Calculated properties

Ni13FeO14 (space group P-1) by r²SCAN+U => calculated density 6.71 g/cm3, energy relative to the most stable decomposition products 13 meV atom⁻¹